{"compound": "single Pd atom adsorbed at the B step edge (triangular microfacet) of Ti(0001)", "method": "transition-state theory on r2SCAN+rVV10 with PBEsol's prefactor", "remark": "this method missed its lab check on barriers", "rate per path of descending the step by a hop (25 °C) [s⁻¹]": 2.3e-09, "rate per path of descending the step by a hop (100 °C) [s⁻¹]": 3.6e-05, "rate per path of descending the step by a hop (250 °C) [s⁻¹]": 2.1, "rate per path of descending the step by a hop (400 °C) [s⁻¹]": 960}
{"compound": "single Pt atom adsorbed at an A-type, square-microfaceted step of Ru(0001)", "method": "transition-state theory on PBEsol", "remark": "the same calculation in r2SCAN+rVV10 missed its lab check on barriers", "rate per path of descending the step by a hop (25 °C) [s⁻¹]": 3.3, "rate per path of descending the step by a hop (100 °C) [s⁻¹]": 750, "rate per path of descending the step by a hop (250 °C) [s⁻¹]": 370000, "rate per path of descending the step by a hop (400 °C) [s⁻¹]": 1.1e+07}
{"compound": "single Zr adatom at a close-packed step of Cu(100)", "method": "transition-state theory on RPBE with r2SCAN+rVV10's prefactor", "remark": "the same calculation in r2SCAN+rVV10 missed its lab check on barriers; the adatom is metastable, as it's lower once it enters or rearranges the surface", "rate per path of descending the step by a hop (25 °C) [s⁻¹]": 1.7e-08, "rate per path of descending the step by a hop (100 °C) [s⁻¹]": 0.00021, "rate per path of descending the step by a hop (250 °C) [s⁻¹]": 9.8, "rate per path of descending the step by a hop (400 °C) [s⁻¹]": 3700}
{"compound": "single Cu atom adsorbed at an A-type, square-microfaceted step of Os(0001)", "method": "transition-state theory on RPBE with r2SCAN+rVV10's prefactor", "remark": "the same calculation in r2SCAN+rVV10 missed its lab check on barriers", "rate per path of descending the step by a hop (25 °C) [s⁻¹]": 1.7e+09, "rate per path of descending the step by a hop (100 °C) [s⁻¹]": 7.3e+09, "rate per path of descending the step by a hop (250 °C) [s⁻¹]": 3.8e+10, "rate per path of descending the step by a hop (400 °C) [s⁻¹]": 9.5e+10}
{"compound": "a single Sb adatom at an A step (with a square microfacet) of Ni(111)", "method": "transition-state theory on RPBE", "remark": "the same calculation in r2SCAN+rVV10 missed its lab check on barriers", "rate per path of descending the step by a hop (25 °C) [s⁻¹]": 710, "rate per path of descending the step by a hop (100 °C) [s⁻¹]": 53000, "rate per path of descending the step by a hop (250 °C) [s⁻¹]": 7.2e+06, "rate per path of descending the step by a hop (400 °C) [s⁻¹]": 1.1e+08}
{"compound": "single Pt atom adsorbed at an A-type, square-microfaceted step of Au(111)", "method": "transition-state theory on RPBE with r2SCAN+rVV10's prefactor", "remark": "the same calculation in r2SCAN+rVV10 missed its lab check on barriers", "rate per path of descending the step by a hop (25 °C) [s⁻¹]": 1000, "rate per path of descending the step by a hop (100 °C) [s⁻¹]": 74000, "rate per path of descending the step by a hop (250 °C) [s⁻¹]": 9.9e+06, "rate per path of descending the step by a hop (400 °C) [s⁻¹]": 1.5e+08}
{"compound": "single Au atom adsorbed at an A-type, square-microfaceted step of Pd(111)", "method": "transition-state theory on RPBE with PBEsol's prefactor", "remark": "the same calculation in r2SCAN+rVV10 missed its lab check on barriers; the slab's magnetism may be an artefact", "rate per path of descending the step by a hop (25 °C) [s⁻¹]": 2.4e+07, "rate per path of descending the step by a hop (100 °C) [s⁻¹]": 2.1e+08, "rate per path of descending the step by a hop (250 °C) [s⁻¹]": 2.6e+09, "rate per path of descending the step by a hop (400 °C) [s⁻¹]": 1e+10}
{"compound": "single Sb adatom at a close-packed step of Rh(100)", "method": "transition-state theory on r2SCAN+rVV10 with PBEsol's prefactor", "remark": "this method missed its lab check on barriers; the program warned about an electronic state; the slab's magnetism may be an artefact", "rate per path of descending the step by a hop (25 °C) [s⁻¹]": 1.7e-12, "rate per path of descending the step by a hop (100 °C) [s⁻¹]": 1.2e-07, "rate per path of descending the step by a hop (250 °C) [s⁻¹]": 0.043, "rate per path of descending the step by a hop (400 °C) [s⁻¹]": 51}
{"compound": "single Ti atom adsorbed at an A-type, square-microfaceted step of Hf(0001)", "method": "transition-state theory on r2SCAN+rVV10 with PBEsol's prefactor", "remark": "this method missed its lab check on barriers; the slab's magnetism may be an artefact", "rate per path of descending the step by a hop (25 °C) [s⁻¹]": 1.1e-12, "rate per path of descending the step by a hop (100 °C) [s⁻¹]": 7.8e-08, "rate per path of descending the step by a hop (250 °C) [s⁻¹]": 0.028, "rate per path of descending the step by a hop (400 °C) [s⁻¹]": 33}
{"compound": "single Au atom adsorbed at the B step edge (triangular microfacet) of Zn(0001)", "method": "transition-state theory on PBEsol with r2SCAN+rVV10's prefactor", "remark": "the same calculation in r2SCAN+rVV10 missed its lab check on barriers; the adatom is metastable, as it's lower once it enters or rearranges the surface", "rate per path of descending the step by a hop (25 °C) [s⁻¹]": 4e+10}
{"compound": "lone aluminum adatom at an A step on Al(111) whose edge has magnesium in every second site", "method": "transition-state theory on PBEsol with r2SCAN+rVV10's prefactor", "remark": "the same calculation in r2SCAN+rVV10 missed its lab check on barriers; the adatom is metastable, as it's lower once it enters or rearranges the surface; the added element's arrangement is assumed", "rate per path of descending the step by a hop (25 °C) [s⁻¹]": 0.82, "rate per path of descending the step by a hop (100 °C) [s⁻¹]": 360, "rate per path of descending the step by a hop (250 °C) [s⁻¹]": 370000, "rate per path of descending the step by a hop (400 °C) [s⁻¹]": 1.7e+07}
{"compound": "single Pd atom adsorbed at the B step edge (triangular microfacet) of Ir(111)", "method": "transition-state theory on RPBE with r2SCAN+rVV10's prefactor", "remark": "the same calculation in r2SCAN+rVV10 missed its lab check on barriers", "rate per path of descending the step by a hop (25 °C) [s⁻¹]": 29000, "rate per path of descending the step by a hop (100 °C) [s⁻¹]": 1.1e+06, "rate per path of descending the step by a hop (250 °C) [s⁻¹]": 6.4e+07, "rate per path of descending the step by a hop (400 °C) [s⁻¹]": 6.2e+08}
{"compound": "single Mn adatom at a close-packed step of Ag(100)", "method": "transition-state theory on r2SCAN+rVV10", "remark": "this method missed its lab check on barriers", "rate per path of descending the step by a hop (25 °C) [s⁻¹]": 10, "rate per path of descending the step by a hop (100 °C) [s⁻¹]": 2200, "rate per path of descending the step by a hop (250 °C) [s⁻¹]": 970000, "rate per path of descending the step by a hop (400 °C) [s⁻¹]": 2.9e+07}
{"compound": "a single Cr adatom at an A step (with a square microfacet) of Pt(111)", "method": "transition-state theory on RPBE with PBEsol's prefactor", "remark": "the same calculation in r2SCAN+rVV10 missed its lab check on barriers", "rate per path of descending the step by a hop (25 °C) [s⁻¹]": 900000, "rate per path of descending the step by a hop (100 °C) [s⁻¹]": 1.8e+07, "rate per path of descending the step by a hop (250 °C) [s⁻¹]": 5.4e+08, "rate per path of descending the step by a hop (400 °C) [s⁻¹]": 3.6e+09}
{"compound": "single Co atom adsorbed at the B step edge (triangular microfacet) of Mg(0001)", "method": "transition-state theory on RPBE with r2SCAN+rVV10's prefactor", "remark": "the same calculation in r2SCAN+rVV10 missed its lab check on barriers; the adatom is metastable, as it's lower once it enters or rearranges the surface", "rate per path of descending the step by a hop (25 °C) [s⁻¹]": 290000, "rate per path of descending the step by a hop (100 °C) [s⁻¹]": 7.3e+06, "rate per path of descending the step by a hop (250 °C) [s⁻¹]": 2.9e+08, "rate per path of descending the step by a hop (400 °C) [s⁻¹]": 2.2e+09}
{"compound": "single Pt adatom at a close-packed step of Nb(110)", "method": "transition-state theory on r2SCAN+rVV10 with PBEsol's prefactor", "remark": "this method missed its lab check on barriers; the program warned about an electronic state; the slab's magnetism may be an artefact", "rate per path of descending the step by a hop (25 °C) [s⁻¹]": 4.8e-07, "rate per path of descending the step by a hop (100 °C) [s⁻¹]": 0.0024, "rate per path of descending the step by a hop (250 °C) [s⁻¹]": 39, "rate per path of descending the step by a hop (400 °C) [s⁻¹]": 8400}